DFT results

Calculations on SrLa3NiCoO8 in Pm with r2SCAN+U yield a Co 3d PDOS per atom integrated over occupied states of 7.0, a normalized first moment of the occupied Co 3d projected density of states about the VBM of -3.40 eV, an O 2p PDOS per atom integrated over occupied states of 5.0 and a normalized first moment of the occupied O 2p projected density of states about the VBM of -2.62 eV. Calculations on LaCuMgTe3 in P21/m with r2SCAN+rVV10 yield a La 5d PDOS per atom integrated over occupied states of 1.9, a La 4f PDOS per atom integrated over occupied states of 0.2, a normalized first moment of the occupied La 4f projected density of states about the VBM of -1.66 eV, a Cu 3d PDOS per atom integrated over occupied states of 9.8, a normalized first moment of the occupied Cu 3d projected density of states about the VBM of -2.51 eV and a Te 5s PDOS per atom integrated over occupied states of 1.8.